DFT results

W at the Mo(001)/TiN(001) coincidence interface, Γ = 1/0.79 atoms/nm², 8:9 interface supercell, twisted by 45°, TiN lattice strained -0.7% and -0.7% by r2SCAN (remark: not checked against measurements; an idealized interface, with no sites tried inside the TiN) => solute free-surface segregation energy, Mo fracture surface vs bulk Mo substitutional site (negative if favourable) 0.02 eV
silver at the Σ5 (001) twist grain boundary in body-centered cubic molybdenum, solute coverage of one atom per 0.99 nm² by r2SCAN (remark: not checked against measurements) => solute energy at the most stable free-surface site on either side of the fracture, relative to substitutional solution in bulk Mo (negative = segregates) -2.56 eV